DFT results

* bromellite (beryllia), (B_Be–B_Be) defect complex, charge 0, C1 symmetry, local vibrational mode: the 2nd highest of 2, shared by the defect's B and B: PBEsol at r2SCAN's lattice (remark: its lab check passed, but had no case like this; may lie within the host's longitudinal optical band) harmonic vibrational frequency 1070 cm^-1
* hydroxylated α-Al2O3(0001) surface with 15.3 bridging OH groups per nm², band of the O-H stretch of hydrogen-bonded OH bonded to two Al and Zn (the lower in wavenumber of 2 such; one mode per cell) at the reacting site after the step O-SiMe3* + ZnEt2 → O-ZnEt* + SiMe3Et (earlier: SiMe3(NMe2) binds at O-H and loses NMe2 as HNMe2), 1.4 nm² surface cell: r2SCAN+rVV10 (remark: such values missed their lab check in r2SCAN+rVV10; the product may have lower forms) harmonic frequency 3518 cm^-1, harmonic frequency with H replaced by D 2561 cm^-1
* gallium antimonide (GaSb), point defect O_Sb, charge +1, C3v symmetry, local vibrational mode: the 3rd highest of 3, in a phonon gap: PBEsol at r2SCAN's lattice (remark: its lab check passed, but had no case like this) harmonic frequency calculated in the 64-atom host supercell with one k-point 170 cm^-1
* hydroxylated (-111) surface of monoclinic ZrO2 with 4.5 bridging OH groups per nm², band of the Zr-O stretch of O bonded to Hf and Zr (mixed with the symmetric Hf-O stretch of O bonded to Hf and Zr; the higher in wavenumber of 2 such; one mode per cell) at the reacting site after the step O-H* + O-HfCl3* → (O)2HfCl2* + HCl (earlier: HfCl4 binds at O-H and loses Cl as HCl), 1.3 nm² surface cell: PBEsol (remark: such values missed their lab check in r2SCAN+rVV10; the product may have lower forms) harmonic frequency 718 cm^-1
* adsorbate-free Mo(110), band of the bend of CH bonded to two C and two Mo (mixed with the bend of CH bonded to two C and Mo; the 2nd highest in wavenumber of 5 such; 2 modes per cell) at the reacting site after the step C5H5* → C5H4* + H* (earlier: Cp is adsorbed alone), 1.1 nm² surface cell: rev-vdW-DF2 (remark: such values missed their lab check in r2SCAN+rVV10; the product may have lower forms) ω_harm (intensity-weighted mean) 1023 cm^-1
* monoclinic HfO2 in P21/c, Si on Hf's site next to interstitial Cu, charge +2, C1 symmetry, local vibrational mode: the only one, mainly a stretch of O-Si: RPBE at r2SCAN's lattice (remark: its lab check passed, but had no case like this; may lie within the host's longitudinal optical band) harmonic vibrational frequency 828 cm^-1
* magnesia (MgO), (B_Mg–N_O) defect complex, charge 0, Cs symmetry, local vibrational mode: the 2nd highest of 4: RPBE at r2SCAN's lattice (remark: its lab check passed, but had no case like this) harmonic vibrational frequency 924 cm^-1
* α-cristobalite SiO2(101) with 4.9 single silanols per nm², band of the O-H stretch of weakly hydrogen-bonded OH bonded to Si (the higher in wavenumber of 2 such; 2 modes per cell) at the reacting site before the step O-SiMe3* + Al2Me6 → O-Al2Me5* + SiMe4 (earlier: SiMe3(NMe2) binds at O-H and loses NMe2 as HNMe2), 1.6 nm² cell: r2SCAN+rVV10 (remark: such values missed their lab check in r2SCAN+rVV10) ω_harm (intensity-weighted mean) 3751 cm^-1, harmonic frequency with H replaced by D 2732 cm^-1